DFT results

We ran r2SCAN+rVV10 on F replacing O (FO) in rhombohedral RuScSr2O6 (R-3, no. 148) (1 in 18) (remark: not the ground state) and found that its calculated width of the largest electronic gap close to E_F is 0.811 eV and its calculated energy gap between occupied and unoccupied states is 0.000 eV. We ran GGA-PBEsol on tetragonal CuPd7P2 (I4/mmm, no. 139) and found that its calculated energy band gap is 0.00 eV. We ran r²SCAN on As replacing S (AsS) (site 3 of 5) in trigonal ordered MoS1.25Se0.5Te0.25 (P3m1, no. 156) (1 in 15) and found that its calculated energy gap between occupied and unoccupied states is 0.000 eV. We ran HSE12 on a sheet of ScHfTe4 (P2/m) (2 layers) and found that its vacuum work function is 5.88 eV. We ran LDA on Tl replacing Al (TlAl) (next to 10 Al and 2 Si) in tetragonal Al8Si (I4/mmm, no. 139) (1 in 64) (remark: doubtful: it includes the strain energy of another functional's geometry) and found that its substitution energy E_sub is 1.30 eV. When Sb substituting for Te in Ag5PO4Te (P4/nmm) (1 in 4) is calculated with r²SCAN, the calculated width of the largest electronic gap close to E_F is 0.521 eV and the calculated energy gap between occupied and unoccupied states is 0.000 eV. We ran SevenNet-0 (machine-learned potential) on the (110) surface of orthorhombic PdRb2F3Br (Amm2, no. 38) (9.0 Å film) (remark: doubtful: the cells may differ in a second way, such as a distortion that only some of them made, so their differences needn't come from the stated change) and found that its surface energy γ is 0.21 J/m2. When Zr replacing W (ZrW) in orthorhombic WP2 (Cmc2_1, no. 36) (1 in 12) is calculated with r²SCAN, the lattice parameter along the a axis is 3.219 angstrom, the b-axis lattice constant is 11.22 angstrom, the unit-cell edge length c is 5.001 angstrom, the mean dopant–neighbour distance over the 7 closest atoms is 2.595 angstrom and the relative variation of the volume per atom is 1.770 %. When the (001) surface of SrAg2AlSe4 (I222) (3.9 Å film) is calculated with r²SCAN, the average nearest-neighbour interatomic distance is 2.535 angstrom, the film thickness t from the outermost nuclear positions is 2.656 angstrom and the minimum nearest-neighbour distance is 2.431 angstrom. We ran r2SCAN+SOC on the (100) surface of Pt5Sn (C2/m) (16.7 Å film) (remark: doubtful: it includes the strain energy of another functional's geometry) and found that its surface energy γ is 1.85 J/m2. When orthorhombic PtNi3V2Si6 (Fmm2, no. 42) is calculated with PET-OMat-S (machine-learned potential), the mean atomic volume is 14.2 Å³/atom. When a 2D slab of rhombohedral PbAt2 (R-3m, no. 166) (2 layers) is calculated with TASK, the electron effective mass is 0.25 m_e.